At the r²SCAN+rVV10 level, a single Si atom on suspended single-layer h-BN containing a double vacancy (at the TS for diffusion through the layer) shows an energy cost of deforming the sheet of 1.41 eV and a net spin magnetic moment μs of 0.00 μB.

According to ωB97M-V/SMD//B3LYP-D4, the aqueous-phase oxidation of Cd(OH)(H2O)2-SeH (a model cluster for CdSe) with Br2 at the Cd-Se bond (3 extra explicit H2O, [etchant] = 1 M, multistep oxidation pathway) (remark: this method missed its lab check; a structure keeps a stray imaginary mode; includes the metal's uptake of water; the metal may hold too few waters) has a free energy of the first intermediate with respect to the isolated reactants, bond intact and no new non-aqua group on the metal, 25 °C of -55.9 kJ/mol.

According to PBEsol ΔSCF on r²SCAN+rVV10 geometries, an N atom (in a molecule with no bond to the surface; bonded to H, C and N) of intact adsorbed benzotriazole on Ru(0001), with a full layer of H in fcc hollows (coverage 0.99 per nm²) (remark: its lab check passed, but had no case like this; a charge-transfer final state, so the main line may lie higher) has a N 1s binding energy (referenced to the Fermi level, calibrated to one measured line) of 400.67 eV.

According to rev-vdW-DF2, the reaction (CH3)2NNH2* → N(CH3)2* + NH2* on Ir(111) precovered with 1.9 hfac per nm² (1.61 nm² cell, hfac: hexafluoroacetylacetonate) (remark: this method missed its lab check on clean surfaces' barriers) has an activation energy (Ea) relative to the adsorbed reactant state of 0.34 eV.